DFT results

When BaSrZrTiO6 [Pm] is calculated with TPSS (remark: doubtful: it includes the strain energy of another functional's geometry), the energy of mixing from BaSrTi2O6 and BaSrZr2O6 in the Amm2 structure is 13.02 meV/atom.